Simulation summary

LiRuN [P63mc] by DFT (PBEsol) -> compression modulus 107 GPa
alpha-tungsten diphosphide, +1.6% uniaxial strain along [010], other dimensions held by DFT (PBEsol) -> average nearest-neighbor distance 2.388 Å, shortest P–neighbor distance in the first coordination shell 2.200 Å, longest P–neighbour distance in the first coordination sphere 2.765 Å